We ran HSE06+SOC on holes in Péligot's salt (ClCrKO3) (remark: The holes are so heavy that they may hop rather than move in bands, which the calculation assumes) and found that its highest power factor over relaxation time (300 K) is 9.1 ×10¹⁰ W/(m K² s), its highest power factor over relaxation time (600 K) is 8.3 ×10¹⁰ W/(m K² s) and its highest power factor over relaxation time (900 K) is 7.5 ×10¹⁰ W/(m K² s).

We ran r²SCAN on H6K2MgRu (P-3m1, no. 164) (evaluated at temperature T = 300 K) and found that its four phonon percent of heat carrying phonons scattering is 16 and its tunnelling percent of conductivity is 2.

When Ir2Sn3Ti3 (P-62m, no. 189) is calculated with r²SCAN, the field gradient Vzz (Ir) is 0.19 ×10²¹ V/m² and the field gradient's asymmetry (Ir) is 0.52.

We ran r2SCAN with HSE06 band edges on N on O's site in Ba3(BO3)As (P63/mmc) (in the growth that favours it most) (remark: further charges may be stable) and found that its formation energy with Fermi level in mid gap is 0.73 eV.

We ran r2SCAN+SOC on AgNi6S8 (R-3) and found that its orbital moments (spins along a, Ni) is 0.019 μB.

When Br8Cu2Mn (P-1, no. 2) is calculated with r2SCAN+U+rVV10, the electron mass within layers is 3.6 m_e, the electron density of states mass is 4.8 m_e, the effective density of conduction states at 300 K is 2.6e+20 per cm³, the distance to the next conduction band of its spin is 0.02 eV, the hole mass is 2.8 m_e and the hole mass within layers is 2.1 m_e.

When the fluorine interstitial in anatase (O2Ti) (in the growth regime where the defect forms most readily) is calculated with r2SCAN with HSE06 band edges, the formation energy with Fermi level at valence band top (charge +3) is -0.98 eV, the formation energy with Fermi level at valence band top (charge +2) is -0.65 eV and the formation energy with Fermi level at valence band top (charge +1) is 0.13 eV.

We ran r2SCAN shifted to the HSE06 gap on AgClF (C2/c, no. 15) and found that its direct absorption at 589 nm is 94 per μm.